Calculated properties

* Cd4Zn2Se2Te3S (P1): r²SCAN electron band mass 0.11 m_e
* RhTlF6 (R-3): r²SCAN electron band mass 0.84 m_e
* Ca4GeS5 (I4): HSE (remark: doubtful) electron band mass 0.41 m_e
* In2AgAsS2 (I-4m2): rMGGAC electron band mass 0.14 m_e
* HgMg2SeTe2 (Cm): r2SCAN+rVV10 electron band mass 0.16 m_e
* AgGaGeO4 (I-4): GGA-PBEsol electron band mass 0.30 m_e
* RbCsHOBr (Cm): r²SCAN electron band mass 0.41 m_e
* Cd2Sc3InO8 (R-3m): v2-sregTM electron band mass 0.32 m_e
* Al2PTaO8 (Cmmm): GGA-PBEsol (remark: doubtful) electron band mass 0.88 m_e
* Ge6SSe4Te (P3m1): DFT-LDA (remark: doubtful: the gap is so narrow that the bands may be inverted) electron band mass 0.13 m_e
* Ta3NaCs2O9 (P-3m1): r2SCAN+D3(BJ)-ATM electron band mass 0.43 m_e
* CsRbSe (F-43m): r²SCAN electron band mass 0.34 m_e